kolymite (Cu7Hg6): theory against experiment

Density
- calculated, r²SCAN: 12.91 g/cm³
- measured: 13.1 g/cm³ (kolymite, calculated from cell)
- measured: 13.11 g/cm³ (kolymite, from X-ray cell)